Simulation summary

| Compound | Symmetry | Case | Functional | Result |
|---|---|---|---|---|
| In2GaAl3N6 | Cm | -3.6% biaxial strain in the (001) plane | PBE | energy relative to the unstrained structure 32.44 meV per atom; average in-plane normal stress (+ tensile, − compressive) -11.99 GPa |
| Ag5CuSn2 | Pm | +1.6% biaxial strain in the (001) plane | PBEsol | density of states N(E) averaged over approximately EF ± 0.2 eV 0.279 states/eV per atom; energy relative to the unstrained structure 2.795 meV per atom; average in-plane normal stress (+ tensile, − compressive) 1.567 GPa |